Simulation summary

alpha-Bi<sub>2</sub>SeO<sub>5</sub> (Aem2, no. 39) ((100) biaxial strain, ε = +1.6%) was studied in PET-OMat-S+D3(BJ) (machine-learned potential), where its energy relative to the unstrained cell equals 2.764 meV/atom and its mean in-plane stress, positive in tension equals 1.620 GPa.

Within r2SCAN+rVV10, NaInSe<sub>2</sub> (P-3m1, no. 164) ((0001) biaxial strain, ε = -2%) is found to have an energy relative to the unstrained cell of 7.485 meV/atom and a mean in-plane stress, positive in tension of -2.604 GPa.

NaBrF2 (P63/mmc) (-1% uniaxial strain along [0001]) was studied in DFT-LDA, where its energy relative to the unstrained cell equals 0.305 meV/atom and its uniaxial stress, positive in tension equals -0.568 GPa.

Within MACE-MPA-0 (machine-learned potential), La2CoNiO6 (R-3) (+1.2% shear strain between [11-20] and [1-100]) is found to have an energy relative to the unstrained cell of 0.284 meV/atom and a shear stress of 0.639 GPa.

Within PBEsol+D3, MgZn<sub>2</sub>O<sub>3</sub> (I-4m2, no. 119) ((110) biaxial strain, ε = -0.75%) is found to have an energy relative to the unstrained cell of 0.261 meV/atom and a mean in-plane stress, positive in tension of -0.609 GPa.

Ga<sub>2</sub>SeTe<sub>2</sub> (Cc, no. 9) ((010) biaxial strain, ε = -1.5%) was studied in MACE-MPA-0 (machine-learned potential), where its energy relative to the unstrained cell equals 2.280 meV/atom and its mean in-plane stress, positive in tension equals -0.810 GPa.

Sr6Ag3AlSn2 (C2) (-1% uniaxial strain along [001]) was studied in SevenNet-0 (machine-learned potential), where its energy relative to the unstrained cell equals 0.335 meV/atom and its uniaxial stress, positive in tension equals -0.313 GPa.

Within r2SCAN+D4, AlCu (P6/mmm, no. 191) (+2.4% strain along the [1-100] axis, no transverse cell relaxation) (remark: doubtful) is found to have an energy relative to the unstrained cell of 5.123 meV/atom.

Within BEEF-vdW, Mo<sub>2</sub>STe<sub>3</sub> (P-3m1, no. 164) ((0001) biaxial strain, ε = -2%) is found to have an energy relative to the unstrained cell of 10.45 meV/atom and a mean in-plane stress, positive in tension of -3.357 GPa.

Within r²SCAN, AuBiS<sub>2</sub> (R-3m, no. 166) ((0001) biaxial strain, ε = +1.5%) is found to have an energy relative to the unstrained cell of 1.984 meV/atom and a mean in-plane stress, positive in tension of 0.733 GPa.

PdIn (Pm-3m, no. 221) (uniaxial strain ε = +1.5% along [111]) was studied in MACE-MPA-0 (machine-learned potential), where its energy relative to the unstrained cell equals 1.287 meV/atom and its uniaxial stress, positive in tension equals 1.470 GPa.

GeGa2O4 (Ama2) (+1% biaxial strain in the (010) plane) was studied in GFN1-xTB (tight binding), where its energy relative to the unstrained cell equals 1.350 meV/atom and its mean in-plane stress, positive in tension equals 1.376 GPa.

Hg<sub>2</sub>Zn<sub>2</sub>Se<sub>3</sub>Te (Cm, no. 8) ((001) biaxial strain, ε = +1.2%) was studied in Stillinger-Weber (force field), where its energy relative to the unstrained cell equals 2.037 meV/atom and its mean in-plane stress, positive in tension equals 1.003 GPa.

rhombohedral MoS<sub>2</sub> (+3% strain along the [0001] axis, no transverse cell relaxation) was studied in GFN1-xTB (tight binding) (remark: doubtful: it relaxed to a cell whose proportions differ from the given one's by over 8%), where its energy relative to the unstrained cell equals 3.106 meV/atom and its uniaxial stress, positive in tension equals 1.714 GPa.

Within GGA-PBEsol, MgB<sub>2</sub>GeN<sub>4</sub> (I-42m, no. 121) (uniaxial strain ε = -1.2% along [100]) is found to have an energy relative to the unstrained cell of 0.902 meV/atom and a uniaxial stress, positive in tension of -2.813 GPa.

Within DFT-LDA, PbSnTe<sub>2</sub> (R3m, no. 160) (+2.4% strain along the [1-100] axis, no transverse cell relaxation) is found to have an energy relative to the unstrained cell of 3.491 meV/atom and a uniaxial stress, positive in tension of 1.417 GPa.

In<sub>4</sub>Al<sub>3</sub>P<sub>6</sub>Sb (Cm, no. 8) (+1.5% shear deformation between [001] and [010]) was studied in PET-OMAD-S (machine-learned potential), where its energy relative to the unstrained cell equals 0.640 meV/atom and its shear stress equals 0.570 GPa.

CdGeP<sub>2</sub> chalcopyrite ((001) biaxial strain, ε = -1%) was studied in DFT-LDA, where its energy relative to the unstrained cell equals 1.559 meV/atom and its mean in-plane stress, positive in tension equals -1.089 GPa.

Within DFT-LDA, Rb<sub>2</sub>AuCuSe<sub>2</sub> (C2/m, no. 12) (uniaxial strain ε = +2% along [001]) is found to have an energy relative to the unstrained cell of 2.004 meV/atom and a uniaxial stress, positive in tension of 0.977 GPa.

InAl<sub>3</sub>N<sub>4</sub> (P3m1, no. 156) (uniaxial strain ε = +2% along [0001]) was studied in GGA-PBEsol, where its energy relative to the unstrained cell equals 4.333 meV/atom and its uniaxial stress, positive in tension equals 6.150 GPa.

Within PET-MAD-S 1.6+D3(BJ) (machine-learned potential), MgHgZn2S4 (R3m) (-2.4% biaxial strain in the (0001) plane) is found to have an energy relative to the unstrained cell of 9.150 meV/atom and a mean in-plane stress, positive in tension of -2.898 GPa.

Within MACE-MPA-0 (machine-learned potential), In<sub>2</sub>BNP<sub>2</sub> (Cm, no. 8) (-2.25% strain along the [001] axis, no transverse cell relaxation) is found to have an energy relative to the unstrained cell of 2.905 meV/atom and a uniaxial stress, positive in tension of -2.421 GPa.

Within DFT-LDA, chalcopyrite ZnSnAs<sub>2</sub> (I-42d, no. 122) ((001) biaxial strain, ε = -0.5%) is found to have an energy relative to the unstrained cell of 0.381 meV/atom and a mean in-plane stress, positive in tension of -0.505 GPa.

Within GGA-PBEsol, KNaTl<sub>2</sub>I<sub>4</sub> (P2/m, no. 10) (uniaxial strain ε = +1.5% along [100]) is found to have an energy relative to the unstrained cell of 0.324 meV/atom and a uniaxial stress, positive in tension of 0.176 GPa.

Within r2SCAN+rVV10, MoSeTe (R3m, no. 160) ((0001) biaxial strain, ε = +3%) is found to have an energy relative to the unstrained cell of 21.83 meV/atom and a mean in-plane stress, positive in tension of 4.971 GPa.

Within DFT-LDA, YTeBr (Pmmn, no. 59) (+2% equibiaxial strain in (001), other strain components zero) is found to have an energy relative to the unstrained cell of 7.884 meV/atom and a mean in-plane stress, positive in tension of 1.857 GPa.

Within r2SCAN+rVV10+SOC, Cs2SrF4 (I4/mmm) (+1% biaxial strain in the (001) plane, other dimensions held) is found to have an energy relative to the unstrained cell of 1.281 meV/atom and a mean in-plane stress, positive in tension of 0.857 GPa.

Within r²SCAN, Mg<sub>3</sub>Pb<sub>4</sub>S<sub>7</sub> (R-3m, no. 166) (uniaxial strain ε = +1.5% along [0001]) is found to have an energy relative to the unstrained cell of 1.424 meV/atom and a uniaxial stress, positive in tension of 1.335 GPa.

Within r²SCAN, monoclinic CaGe<sub>2</sub>O<sub>5</sub> ((001) biaxial strain, ε = +1%) is found to have an energy relative to the unstrained cell of 1.869 meV/atom and a mean in-plane stress, positive in tension of 2.586 GPa.

Rh<sub>4</sub>Sn<sub>3</sub>Pb<sub>5</sub> (P-43m, no. 215) (uniaxial strain ε = -1.2% along [110]) was studied in HSE, where its energy relative to the unstrained cell equals 0.822 meV/atom and its uniaxial stress, positive in tension equals -1.390 GPa.

NaCl-type GaN (+2% strain along the [001] axis, no transverse cell relaxation) was studied in r²SCAN, where its energy relative to the unstrained cell equals 4.066 meV/atom and its uniaxial stress, positive in tension equals 6.712 GPa.

Within r2SCAN+SOC, In7Sn2 (P-31m) (+1.6% biaxial strain in the (11-20) plane, other dimensions held) is found to have an energy relative to the unstrained cell of 3.805 meV/atom and a mean in-plane stress, positive in tension of 1.449 GPa.